{"compound": "ZrS", "space_group": "P-62m", "method": "SevenNet-0 (machine-learned potential)", "remark": "without LO-TO splitting", "ω_max(Γ) [cm⁻¹]": 346}
{"compound": "Ni2ReTi3", "space_group": "P4/mmm", "method": "HSE", "c33 [GPa]": 282.0, "c44 [GPa]": 64.70, "νH": 0.341, "polycrystalline P-wave velocity [km/s]": 5.681, "shear sound speed (polycrystalline) [km/s]": 2.793, "Debye characteristic temperature from elastic data [K]": 388.4}
{"compound": "KNbO3", "space_group": "Amm2", "system": "+0.8% biaxial strain in the (010) plane", "method": "PET-OMat-S+D3(BJ) (machine-learned potential)", "elastic strain energy [meV atom⁻¹]": 1.603, "average in-plane normal stress (+ tensile, − compressive) [GPa]": 2.359}
{"compound": "GaInCu2Se2Te2", "space_group": "C2", "system": "(001) plane strained biaxially by -3%", "method": "HSE", "calculated bandgap energy [eV]": 0.93}
{"compound": "WAlSe4", "space_group": "Cmmm", "method": "optB88-vdW", "cell volume per atom [A^3/atom]": 22.8}
{"compound": "Sc2Se3", "space_group": "Pnma", "method": "r2SCAN+rVV10", "formation energy from the elements [eV per atom]": -1.88}
{"compound": "Be2SnGeAs4", "space_group": "I-4", "system": "+2% biaxial strain in the (001) plane", "method": "PET-OMat-S (machine-learned potential)", "elastic strain energy [meV atom⁻¹]": 5.759, "average in-plane normal stress (+ tensile, − compressive) [GPa]": 2.112}
{"compound": "LiSb3O4Cl2", "space_group": "Amm2", "method": "AM05", "cell volume per atom [A^3/atom]": 16.4}